Simulation summary

Calculations on monoclinic Pb$_{2}$CrSbO$_{6}$ (C2/m, no. 12) with PBEsol yield a mean bond length between the Pb site and its 12 nearest neighbours of 2.805 Å.
Calculations on monoclinic Pd$_{5}$Pb (C2/m, no. 12) with r²SCAN yield a mean bond length between the Pb site and its 12 nearest neighbours of 2.841 Å.